DFT results

Compound & Method & Interfacial energy σ [J/m2] \\
\hline
YSb contact on Cd$_2$SeTe(001) & r²SCAN & -0.41 \\
Hf$_2$Ni contact on 4H-SiC(0001) & r²SCAN & 0.60 \\
V2C on 4H-SiC(0001) & r²SCAN & 2.66 \\
VNi3 on AlGaAs2(001) & r²SCAN & 1.05 \\
NiAl contact on 6H-SiC(000-1) & r²SCAN & 2.10 \\
PdIn on AlGaN2(000-1) & r²SCAN & 1.93 \\
ZrMo$_2$ contact on InGaP$_2$(001) & r²SCAN & -0.31 \\
Sr contact on CdZnTe$_2$(001) & r²SCAN & -3.60 \\